First-principles data

At the DD-PBE0 on HSE06 geometries level, interstitial O in MgO in Fm-3m (charge -1, spin 1/2, about D3d symmetry, nucleus: Mg with 6 O at 1.85 to 2.25 Å, 1.85 Å from the atom with the most spin, mean of 6 alike) (remark: this charge is never the stable one) shows a quadrupole coupling eQVzz/h of ²⁵Mg of -18.6 MHz and a net spin on the atom (in its Voronoi cell) of -0.003 electrons.